{"formula": "sulvanite Cu3NbTe4", "sg": "P-43m, #215", "xc": "an optimally tuned hybrid with spin-orbit coupling", "calculated energy gap [eV]": 1.58}
{"formula": "TiV2O4", "sg": "Imma, #74", "xc": "r²SCAN+U", "calculated energy gap [eV]": 0.86}
{"formula": "Sr2PtZnGa2", "sg": "Cm", "case": "no spin", "xc": "DFT (r2SCAN)", "calculated energy gap [eV]": 0.00}
{"formula": "RbKSn2O3", "sg": "R-3m", "xc": "TASK", "calculated energy gap [eV]": 2.20}
{"formula": "Sc3O3(BO3)", "sg": "Cm, #8", "xc": "DFT (r2SCAN)", "calculated energy gap [eV]": 3.85}
{"formula": "GaSiO3", "sg": "P1, #1", "xc": "hybrid DFT (HSE06)", "calculated energy gap [eV]": 4.59}
{"formula": "NaScCl4", "sg": "Pbcn, #60", "xc": "hybrid DFT (HSE06)", "calculated energy gap [eV]": 5.39}
{"formula": "La5Te4Br", "sg": "R-3m, #166", "xc": "r²SCAN+rVV10", "calculated energy gap [eV]": 0.00}
{"formula": "Mg2Si2Sb3P", "sg": "C2, #5", "xc": "r²SCANh", "calculated energy gap [eV]": 1.52}
{"formula": "Rb3AlO3", "sg": "C2/m, #12", "xc": "DD-RSH-CAM with spin-orbit coupling", "calculated energy gap [eV]": 6.47}
{"formula": "AgMg2GaTe4", "sg": "I-42m, #121", "xc": "an optimally tuned hybrid with spin-orbit coupling", "calculated energy gap [eV]": 2.47}
{"formula": "Ca2Hf3O8", "sg": "C2/m, #12", "xc": "PBE0", "calculated energy gap [eV]": 6.60}
{"formula": "lithium metaantimonate (LiSbO3)", "sg": "R-3, #148", "xc": "hybrid DFT (HSE06)", "calculated energy gap [eV]": 4.59}
{"formula": "Sr2Bi2Te5", "sg": "P-3m1, #164", "xc": "hybrid DFT (HSE06)", "calculated energy gap [eV]": 1.08}
{"formula": "CrGeO4", "sg": "C2/m", "xc": "r²SCAN+U", "calculated energy gap [eV]": 0.00}
{"formula": "DyTh3Pd12", "sg": "P4/mmm, #123", "xc": "DFT (r2SCAN)", "remark": "4f levels left out", "calculated energy gap [eV]": 0.00}